{"compound": "a-SiO₂ with 4.1 F atoms/nm²", "system": "etch step (*O)3SiF + CF2(g) → (*O)2SiF-CF2-*O (CF2 inserting into the Si-O back bond), at a site with one Si that starts bonded to F at 1.56, O at 1.61, O at 1.62 and O at 1.64 Å, whose 1.62 Å bond breaks, 1.45 nm² cell", "method": "HSE06-D3(BJ)//r2SCAN+rVV10 with a ωB97M-V cluster correction", "remark": "not checked against measurements; one patch of a glass that a learned potential made; one site of one small amorphous model; the surface is metastable, as it has a lower form", "reactant adsorption energy (negative if bound) [eV]": -0.27, "reaction energy ΔEr (product relative to isolated reactants) [eV]": -1.17}
{"compound": "amorphous Al2O3 with 7.2 F per nm²", "system": "ligand transfer F* + Al(C2H5)3 → C2H5* + AlF(C2H5)2, which hands C2H5 to a top Al atom (originally bonded to 2 O and 2 F), 1.11 nm² cell", "method": "HSE06-D3(BJ)//r2SCAN+rVV10", "remark": "not checked against measurements; one patch of a glass that a learned potential made; the surface is metastable, as it has a lower form", "adsorption energy before reaction (negative if bound) [eV]": -1.88, "net reaction energy including product desorption, relative to the separated reactants [eV]": -0.34, "energy of reaction from the isolated reactants to the adsorbed products, without desorption [eV]": -1.39, "product desorption energy [eV]": 1.05}
{"compound": "unmodified (001) face of monoclinic-phase WO₃", "system": "ligand transfer O* + SO2Cl2 → O-SO2Cl* + Cl*, which hands Cl to a top W atom (originally bonded to 5 O), 1.08 nm² cell", "method": "HSE06-D3(BJ)//r2SCAN+rVV10", "remark": "not checked against measurements", "adsorption energy before reaction (negative if bound) [eV]": -0.85, "ΔE from the separated reactants to the product [eV]": -0.83}
{"compound": "non-crystalline HfF₄", "system": "ligand transfer F* + SOCl2 → Cl* + SOFCl, which hands Cl to a top Hf atom (originally bonded to 6 F), 1.39 nm² cell", "method": "RPBE//r2SCAN+rVV10", "remark": "not checked against measurements; one site of one small amorphous model", "adsorption energy before reaction (negative if bound) [eV]": -0.08, "net reaction energy including product desorption, relative to the separated reactants [eV]": 0.35, "energy of reaction from the isolated reactants to the adsorbed products, without desorption [eV]": 0.87, "product desorption energy [eV]": -0.52}
{"compound": "otherwise H-covered Si(110)", "system": "reaction SiCl4(g) → SiCl3* + Cl* (dissociative adsorption) at two top atoms that face each other across a trough (bare Si and bare Si), 1.25 nm² cell", "method": "r2SCAN+rVV10", "remark": "not checked against measurements", "adsorption energy before reaction (negative if bound) [eV]": -0.32, "ΔE_rxn from the separated reactants to the product [eV]": -2.21}
{"compound": "β-Si₃N₄(0001) with NH₂ at 6.0 × 10¹⁴ cm⁻² and NH at 6.0 × 10¹⁴ cm⁻²", "system": "reaction B-N-H* + Ti(NMe2)4 → B-N-Ti(NMe2)3* + HNMe2 (next cycle's ligand exchange; following N-H* + BCl3 → N-BCl2* + HCl and then N-BCl2* + NH3 → N-BCl(NH2)* + HCl and then N-BCl(NH2)* + NH3 → N-B(NH2)2* + HCl; the grafted B is bonded to one NH of the surface), 1.50 nm² cell", "method": "RPBE//r2SCAN+rVV10", "remark": "not checked against measurements", "reactant adsorption energy (negative if bound) [eV]": 0.43, "energy of the separated products relative to the separated reactants [eV]": 0.28, "E(adsorbed products before desorption) − E(separated reactants) [eV]": 0.54, "desorption energy of the gas-phase product [eV]": -0.26}
{"compound": "fluorinated anatase TiO2(101), with 5.2 terminal F and 5.2 bridging F per nm²", "system": "etch step *TiF + HCl(g) → *TiF-Cl + H (on 1 O), where Cl is shared with Ti (HCl splitting its H-Cl bond), at a site with one Ti that starts bonded to O at 1.86, O at 1.93, O at 1.93, O at 1.96, O at 2.00 and F at 1.98 Å, 1.16 nm² cell", "method": "r2SCAN+rVV10", "remark": "not checked against measurements", "reactant adsorption energy (negative if bound) [eV]": -0.22, "reaction energy ΔEr (product relative to isolated reactants) [eV]": 1.03}
{"compound": "otherwise H-covered Ge(001)-2×1", "system": "reaction Si(SiH3)4(g) → Si(SiH3)3* + SiH3* (dissociative adsorption) at the two atoms of one dimer (bare Ge and bare Ge), 2.56 nm² cell", "method": "RPBE//r2SCAN+rVV10", "remark": "not checked against measurements", "adsorption energy before reaction (negative if bound) [eV]": 0.25, "ΔE_rxn from the separated reactants to the product [eV]": -0.55}
{"compound": "pristine GaSb(110)", "system": "etch step NF3(g) → F (on 1 Ga) + NF2 (on 1 Sb) (NF3 breaking its N-F bond), 1.58 nm² cell", "method": "rev-vdW-DF2//r2SCAN+rVV10", "remark": "not checked against measurements", "reactant adsorption energy (negative if bound) [eV]": -0.15, "reaction energy ΔEr (product relative to isolated reactants) [eV]": -2.11}
{"compound": "hydroxylated β-phase Ga₂O₃(010) surface, with terminal and bridging OH densities of 5.8 and 5.8 nm⁻²", "system": "reaction O-H* + ZnEt2 → O-ZnEt* + C2H6 (first ligand exchange), 1.37 nm² cell", "method": "HSE06-D3(BJ)//r2SCAN+rVV10", "remark": "not checked against measurements", "reactant adsorption energy (negative if bound) [eV]": -0.92, "energy of the separated products relative to the separated reactants [eV]": -2.10, "reaction energy from separated reactants to separated products at the most favorable site found [eV]": -2.17, "E(adsorbed products before desorption) − E(separated reactants) [eV]": -2.42, "desorption energy of the gas-phase product [eV]": 0.32}
{"compound": "clean InN(0001̄) 2x2, In adatom model", "system": "reaction Al(CH3)3(g) → Al(CH3)2* + CH3* (dissociative adsorption; Al(CH3)2 goes to the N rest atom and CH3 to the In adatom) at an adatom and the nearest rest atom (bare In and bare N), 1.30 nm² cell", "method": "HSE06-D3(BJ)//r2SCAN+rVV10", "remark": "not checked against measurements", "adsorption energy before reaction (negative if bound) [eV]": -3.29, "ΔE_rxn from the separated reactants to the product [eV]": -4.04}
{"compound": "otherwise H-covered Ge(001)-2×1", "system": "reaction SiHCl3(g) → SiHCl2* + Cl* (dissociative adsorption; SiHCl2 goes to the Ge atom and Cl to the Sn atom) at the two atoms of one dimer (bare Ge and bare Sn), 2.56 nm² cell", "method": "HSE06-D3(BJ)//r2SCAN+rVV10 with a ωB97M-V cluster correction", "remark": "not checked against measurements", "adsorption energy before reaction (negative if bound) [eV]": -0.60, "ΔE_rxn from the separated reactants to the product [eV]": -1.64}